Calculated properties

HCO/Mo(321) with 1.8 acac nm⁻² preadsorbed, 1.67 nm² cell, acac: acetylacetonate by RPBE//rev-vdW-DF2 (remark: the same calculation in rev-vdW-DF2 missed its lab check on clean surfaces; the layer has a lower arrangement that the search missed; the clean surface's cell may differ in width) → change in adsorption energy relative to the clean surface (positive = weaker binding) 0.14 eV
amorphous Ga2O3, Ga atom (bonded to 5 O; 3.41 Å from the defect) at an O vacancy (charge +2; the missing O was bonded to 3 Ga; nearest metals Ga at 1.6 Å, Ga at 2.1 Å, Ga at 2.2 Å, Ga at 3.1 Å and Ga at 3.3 Å) by r²SCAN (remark: not checked against measurements; a learned potential made the glass; includes a lasting rearrangement of the glass; without the cell's charged background, about 0.2 eV higher per unit of positive charge; with the core hole its sign may differ) → Ga 1s binding energy shift in the initial-state approximation, relative to the Ga mean in the pristine film -0.06 eV, defect-induced initial-state shift in the Ga 1s binding energy of the same atom -0.20 eV
polar o-HfO2 co-doped on the cation sublattice with Sc (12.5%) and Mo (6.25%), cell relaxed to zero stress, single Hf26Sc4Mo2O64 SQS, all units switched together via the tetragonal structure by LDA (remark: not checked against measurements; the tetragonal structure is distorted) → ferroelectric switching barrier 55.7 meV per formula unit, reaction energy of polarization switching, E_final − E_initial, without dopant rearrangement 1.0 meV per formula unit, switched charge density along c divided by two (P_s) 54.5 μC cm⁻²
formation of [Pt(C2H3O2)2(H2O)2] from [Pt(C2H3O2)(H2O)3]⁺ and C2H3O2⁻ in aqueous solution with loss of H2O, ligand, in any protonation state: acetate by r2SCAN-D4/SMD//B3LYP-D4 with no outer waters (remark: the same calculation in ωB97M-V/SMD missed its lab check; the method's mean absolute error on like measurements is 10.1 log units) → base-10 logarithm of the binding constant K at 25 °C 13.9
amorphous In-Ga-Zn-O (In:Ga:Zn = 1:3:6), In atom (bonded to 4 O; 3.02 Å from the defect) at an O vacancy holding two H (charge +2; as one H on metal and a hydroxyl; the missing O was bonded to 4 Zn; nearest metals Zn at 1.8 Å, Zn at 2.1 Å, Zn at 2.7 Å, Zn at 2.9 Å and Ga at 3.5 Å) by LAK on r2SCAN geometries (remark: such values missed their lab check, which had only other elements; a learned potential made the glass; the sign means little, as η is near 1) → ¹¹⁵In quadrupole coupling C_Q (eQV_zz/h) -298 MHz
gaseous MoO(acac)2, name: bis(acetylacetonato)oxomolybdenum by binary-encounter-Bethe (BEB) theory on G0W0 levels//ωB97X-D3(BJ) (remark: not checked against measurements) → σ_ion (total, electron impact, 8 eV) 0.521 Å², σ_ion (total, electron impact, 10 eV) 1.34 Å², σ_ion (total, electron impact, 12 eV) 2.78 Å², σ_ion (total, electron impact, 15 eV) 6.27 Å², σ_ion (total, electron impact, 20 eV) 14.4 Å², σ_ion (total, electron impact, 30 eV) 26.4 Å²
a Ga dangling bond (backed by two As and one O) near the interface of Al2O3 on cation-terminated In0.5Ga0.5As(001), 0.5 Å into the In0.5Ga0.5As from interface 1, the upper cation-terminated (001) face of In0.5Ga0.5As against Al2O3, total charge 0, reaction: Ga• + HF → Ga-F + H by RPBE (remark: one path at one site in one model; an end point may not be fully relaxed; not checked against measurements) → reaction energy ΔE_r with non-interacting reactants and non-interacting products 0.98 eV
a single Au adatom at a close-packed step of Ir(100) by RPBE (remark: the same calculation in r2SCAN+rVV10 missed its lab check on barriers) → diffusion barrier for hops on the terrace above the step 0.452 eV, barrier to adatom hopping along the ascending step edge, on the lower terrace side 0.320 eV, E_a for step descent by hopping (initial state at the upper step edge) 0.540 eV, step-edge (Ehrlich–Schwoebel) barrier for interlayer hopping, descent saddle minus terrace saddle 0.027 eV
the reaction CH3CH2OH* → CH2CH2OH* + H* on Rh(111) precovered with 1.9 acac per nm², 1.57 nm² cell, acac: acetylacetonate by optB88-vdW//rev-vdW-DF2 (remark: the same calculation in rev-vdW-DF2 missed its lab check on clean surfaces' barriers; any barrier to entering the layer is left out) → energy of the activated complex relative to the reactant in the gas phase -0.18 eV
fluorinated w-ZnO(10-10), 11.9 F nm⁻², surface F atom (bonded to 2 Zn, and to In of the adsorbate; 0.1 Å below the adsorbate-free surface's top heavy atom) beside reacted InMe3 (split into C2H6In (on F and O) and CH3 (on Zn)), adsorbate coverage of 0.75 per nm² by r2SCAN+rVV10 (remark: the surface is metastable, as it has a lower form; other products may be lower) → minimum bond distance r_min(F–Zn) 2.06 angstrom, longest F–Zn bond 2.14 angstrom, interatomic distance of the F-In bond (substrate to adsorbate) 2.32 angstrom
Rh2Si [Pnma], Co2Si structure with b < a < c, sheared on the (101) plane in the [010] direction, remaining stresses relaxed to zero by r²SCAN → shear modulus G at small strain 119 GPa
MgO [Fm-3m], B on Mg's site next to Li on Mg's site, charge 0, Cs symmetry, atom: the defect's B, with 3 O, 2 Mg and 1 Li as neighbours by r²SCAN → single-atom spring constant k_max along the stiffest direction with all other atoms clamped 45.5 eV/Å², on-site IFC (intermediate axis, other atoms fixed) 36.6 eV/Å², self-force constant along the softest principal axis with the rest of the lattice frozen 16.5 eV/Å²